compound & system & functional & remark & result \\
\hline
aqueous reaction C2H10O3Si3 (SMILES C[Si]1(C)O[SiH2]O[SiH2]O1) + H3PO4 → Si(CH3)2(OP(O)(OH)2)(OSiH2OSiH2OH) & 1 M undissociated species in pure water, implicit solvent only & ωB97M-V/C-PCM//B3LYP-D4 & checked against only a few measurements & reaction free energy at 25 °C 4.9 kJ/mol \\
reaction of Sn(OH)(CH$_3$)$_2$(OSn(OH)$_2$(CH$_3$)) with HF in water to yield SnF(OH)(CH$_3$)$_2$ and Sn(OH)$_3$(CH$_3$) & 1 M undissociated species in pure water, implicit solvent only & DLPNO-CCSD(T)/CBS//B3LYP-D4 plus ωB97M-V/SMD solvation & checked against only a few measurements; the continuum hydrates HF too weakly & reaction free energy at 25 °C -41.8 kJ/mol \\
the aqueous reaction H2O2 + GeF(OH)(GeH3)2 → H2O + GeF(OH)(GeH3)(OGeH3) & undissociated molecules at 1 mol/L in pure water, no explicit solvent & r2SCAN-D4/SMD//B3LYP-D4 & checked against only a few measurements & reaction free energy at 25 °C -370.0 kJ/mol \\
aqueous reaction Si(OH)2(OSiH3)(CH2CH2CH2NH2) + H3PO4 → Si(OH)2(OP(O)(OH)2)(CH2CH2CH2NH2) + SiH3(OH) & 1 M undissociated species in pure water, implicit solvent only & ωB97M-V/SMD//B3LYP-D4 & checked against only a few measurements & reaction free energy at 25 °C -47.0 kJ/mol; electronic energy of reaction -62.2 kJ/mol \\
aq. reaction producing H$_2$S + CdF(OH)(H$_2$O)$_2$ from HF + Cd(OH)(SH)(H$_2$O)$_2$ & 1 M undissociated species in pure water, implicit solvent only & LC-ωPBE-D3(BJ)/SMD//B3LYP-D4 & checked against only a few measurements; the continuum hydrates HF too weakly & reaction free energy at 25 °C 18.9 kJ/mol \\
aq. reaction producing H$_2$SO$_4$ + SiH(OH)$_2$(OGeH$_3$) from S(O)$_2$(OH)(OOH) + SiH(OH)$_2$(GeH$_3$) & 1 M undissociated species in pure water, implicit solvent only & LC-ωPBE-D3(BJ)/SMD//B3LYP-D4 & checked against only a few measurements & reaction free energy at 25 °C -493.1 kJ/mol \\
aqueous reaction H2O + H16GeOSi9 (SMILES [OH][Ge]12[SiH2][SiH]3[SiH2][SiH]([SiH2][SiH]([SiH2]3)[SiH2]1)[SiH2]2) → H18GeO2Si9 (SMILES [OH][Ge]1([OH])[SiH2][SiH]2[SiH2][SiH]([SiH3])[SiH2][SiH]([SiH2]2)[SiH2]1) & 1 M undissociated species in pure water, implicit solvent only & r2SCAN-D4/SMD//B3LYP-D4 & checked against only a few measurements & reaction free energy at 25 °C 14.4 kJ/mol \\
the aqueous reaction Si(OH)2(NH2)2 + H2O2 → NH3 + Si(OH)2(NH2)(OOH) & undissociated molecules at 1 mol/L in pure water, no explicit solvent & LC-ωPBE-D3(BJ)/SMD//B3LYP-D4 & checked against only a few measurements & reaction free energy at 25 °C -21.7 kJ/mol \\
the aqueous reaction H2O2 + SiF(OH)(OSiH3)2 → SiF(OH)(OOH)(OSiH3) + SiH3(OH) & undissociated molecules at 1 mol/L in pure water, no explicit solvent & DLPNO-CCSD(T)/CBS//B3LYP-D4 plus ωB97M-V/SMD solvation & checked against only a few measurements & reaction free energy at 25 °C 35.6 kJ/mol \\
H$_2$O$_2$(aq) + Sc(OH)$_2$(OScF$_2$(H$_2$O))(H$_2$O)(aq) → ScF$_2$(OOH)(H$_2$O)(aq) + Sc(OH)$_3$(H$_2$O)(aq) & 1 M undissociated species in pure water, implicit solvent only & ωB97M-V/C-PCM//B3LYP-D4 & checked against only a few measurements & reaction free energy at 25 °C 24.1 kJ/mol \\
solution-phase reaction SiF$_2$(CH$_3$)(OSiH$_3$) + H$_3$PO$_4$ → SiF$_2$(CH$_3$)(OP(O)(OH)$_2$) + SiH$_3$(OH) (solvent: water) & 1 M undissociated species in pure water, implicit solvent only & ωB97M-V/SMD//B3LYP-D4 & checked against only a few measurements & reaction free energy at 25 °C 17.7 kJ/mol; electronic energy of reaction 15.2 kJ/mol \\
aqueous reaction H2O2 + H16Ge10 (SMILES [GeH2]1[GeH]2[GeH2][GeH]3[GeH2][GeH]1[GeH2][GeH]([GeH2]2)[GeH2]3) → H2O + H16Ge10O (SMILES [O]1[GeH2][GeH]2[GeH2][GeH]3[GeH2][GeH]1[GeH2][GeH]([GeH2]2)[GeH2]3) & 1 M undissociated species in pure water, implicit solvent only & ωB97M-V/SMD//B3LYP-D4 & checked against only a few measurements & reaction free energy at 25 °C -325.7 kJ/mol; electronic energy of reaction -338.8 kJ/mol \\